First-principles data

MACE-MPA-0+D3(BJ) (machine-learned potential) run on Mg4SnSiO8 (F-43m) finished: longitudinal wave velocity of the polycrystalline aggregate = 8.176 km/s, polycrystalline shear wave velocity = 4.507 km/s, θD from elastic constants = 681.4 K
DFT (LDA) run on ordered HgTe0.75Se0.25 (P-43m, cubic), on the lattice of Cd4Te3Se (remark: doubtful: the k-mesh, or the interpolation on it, may be too coarse) finished: longitudinal wave velocity of the polycrystalline aggregate = 2.873 km/s, polycrystalline shear wave velocity = 1.134 km/s, θD from elastic constants = 121.0 K
DFT-r2SCAN run on β-ZrSi (Cmcm, orthorhombic) finished: longitudinal wave velocity of the polycrystalline aggregate = 7.030 km/s, polycrystalline shear wave velocity = 4.144 km/s, θD from elastic constants = 525.4 K
PET-OMAD-S (machine-learned potential) run on HgAg3 (Pm-3m), on the lattice of HgTi3 finished: longitudinal wave velocity of the polycrystalline aggregate = 3.703 km/s, polycrystalline shear wave velocity = 1.752 km/s, θD from elastic constants = 228.6 K
SevenNet-l3i5 (machine-learned potential) run on SrMg (Pm-3m, cubic) finished: longitudinal wave velocity of the polycrystalline aggregate = 3.761 km/s, polycrystalline shear wave velocity = 1.984 km/s, θD from elastic constants = 198.6 K
PBE+rVV10L run on Sc3GaSi (Pm-3m) finished: longitudinal wave velocity of the polycrystalline aggregate = 5.990 km/s, polycrystalline shear wave velocity = 3.553 km/s, θD from elastic constants = 404.5 K
DFT-PBE run on Cd2ZnTe3 (P3m1, trigonal) (remark: doubtful) finished: longitudinal wave velocity of the polycrystalline aggregate = 3.241 km/s
SevenNet-0 (machine-learned potential) run on CaV2O6 (Fm-3m, cubic) finished: longitudinal wave velocity of the polycrystalline aggregate = 9.087 km/s, polycrystalline shear wave velocity = 4.917 km/s, θD from elastic constants = 717.5 K
DFT-r2SCAN run on zinc-blende AlP finished: longitudinal wave velocity of the polycrystalline aggregate = 8.249 km/s, polycrystalline shear wave velocity = 4.694 km/s, θD from elastic constants = 567.1 K [measured: Debye temperature 687 K (300 K)]
SCAN run on rock-salt SnSe (Fm-3m, cubic) finished: longitudinal wave velocity of the polycrystalline aggregate = 3.989 km/s, polycrystalline shear wave velocity = 2.300 km/s, θD from elastic constants = 253.4 K [measured: SnSe (Pnma): transverse speed of sound 1250 m/s (ultrasonic pulse echo), Debye temperature 142 K (300 K, from elastic constants, from measured mean sound velocity, ultrasonic pulse-echo); SnSe (α, Pnma): longitudinal speed of sound 2717 m/s]
CHGNet 0.3.0 (machine-learned potential) run on fcc Ir finished: longitudinal wave velocity of the polycrystalline aggregate = 4.542 km/s, polycrystalline shear wave velocity = 1.866 km/s, θD from elastic constants = 257.4 K [measured: longitudinal speed of sound 5285 m/s (polycrystal, 293 K), transverse speed of sound 3050 m/s, or 3.05 km/s (fcc), Debye temperature 420 K (cubic)]
PET-OMat-S (machine-learned potential) run on CsAlO2 (Fd-3m, cubic) finished: longitudinal wave velocity of the polycrystalline aggregate = 5.661 km/s, polycrystalline shear wave velocity = 3.155 km/s, θD from elastic constants = 404.7 K
PET-OMat-S (machine-learned potential) run on BiFeTe3 (Pm-3m) finished: longitudinal wave velocity of the polycrystalline aggregate = 2.847 km/s, polycrystalline shear wave velocity = 0.979 km/s, θD from elastic constants = 110.7 K
DFT-PBE run on half-Heusler LuNiBi (F-43m) finished: longitudinal wave velocity of the polycrystalline aggregate = 3.636 km/s, polycrystalline shear wave velocity = 2.093 km/s, θD from elastic constants = 246.0 K
PET-OMat-S (machine-learned potential) run on PtVSi (F-43m, cubic) finished: longitudinal wave velocity of the polycrystalline aggregate = 4.632 km/s, polycrystalline shear wave velocity = 1.884 km/s, θD from elastic constants = 252.6 K
DFT (LDA) run on Cu (Fm-3m) (remark: doubtful) finished: longitudinal wave velocity of the polycrystalline aggregate = 5.446 km/s, polycrystalline shear wave velocity = 2.597 km/s, θD from elastic constants = 392.7 K [measured: longitudinal speed of sound 4700 m/s, or 4.7 km/s (mean value), transverse speed of sound 2325 m/s (298 K, annealed), Debye temperature 315 K (fcc, 298 K)]